First-principles data

* monoclinic HfO2 [P2_1/c], defect pair of titanium substituting for hafnium and yttrium substituting for hafnium, charge -1, atom: Ti with 7 O at 1.82 to 2.47 Å, part of the defect: r²SCAN ΔSCF (remark: such values missed their lab check, which had only other elements) Ti 2p core-level binding energy shift relative to substitutional Ti on the Hf site in charge state 0 -0.27 eV, initial-state component of the Ti 2p XPS chemical shift, referenced to titanium substituting for hafnium in the 0 charge state -0.37 eV, final-state relaxation contribution to the Ti 2p BE shift (reference: Ti on the Hf sublattice at charge 0) 0.10 eV
* monoclinic HfO2(001) between TiN(111) electrodes, Ti atom (bonded to 3 N at 2.00 to 2.14 Å and 3 O at 2.03 to 2.17 Å; bonded to the added O; in the electrode's outer plane) at interstitial O (0.9 Å outside the electrode's outer plane) in a stack: PBEsol ΔSCF on r²SCAN geometries (remark: atoms' shifts narrowly missed their lab check; one small model of the interface) change in the same atom's Ti 2p binding energy on introducing the defect 0.34 eV, initial-state term of ΔEB(Ti 2p) relative to the same atom in the defect-free model 0.44 eV, final-state term of ΔEB(Ti 2p) relative to the same atom in the defect-free model -0.10 eV
* monoclinic ZrO2 [P21/c], Hf on Zr's site next to Ti on Zr's site, charge 0, atom: Ti with 7 O at 1.88 to 2.34 Å, part of the defect: r²SCAN ΔSCF (remark: such values missed their lab check, which had only other elements) Ti 2p core-level binding energy shift relative to substitutional Ti on the Zr site in charge state 0 0.00 eV, initial-state component of the Ti 2p XPS chemical shift, referenced to titanium substituting for zirconium in the 0 charge state 0.00 eV, final-state relaxation contribution to the Ti 2p BE shift (reference: Ti on the Zr sublattice at charge 0) 0.00 eV
* rutile TiO2 [P4_2/mnm], defect pair of aluminum substituting for titanium and an oxygen-site vacancy, charge +1, atom: Ti with 5 O at 1.77 to 1.97 Å, 2.2 Å from the defect: HSE06 ΔSCF on r²SCAN geometries (remark: such values missed their lab check, which had only other elements) Ti 2p binding energy shift with respect to the pristine bulk -0.33 eV